Calculated properties

Task: estimate the DFT-PBEsol result for a neutral Al vacancy in rhombohedral Al1 Ga2 In1 O6 (R3) (supercell of 40 atoms).
Answer: average outward movement of the atoms coordinating the defect site 0.191 angstrom and maximum displacement of a host atom from its unrelaxed position 0.234 angstrom